DFT results

Calculations on N incorporated on the O sublattice (NO) (site 2 of 4) in NiO8ICl (space group R3) (1 in every 24 substituted) with r2SCAN+rVV10 yield a unit cell dimension a of 4.927 Å, a c-axis length of 21.52 Å, a ⟨d_NN⟩ at the dopant site of 1.493 Å and a change in average atomic volume of 0.331 %.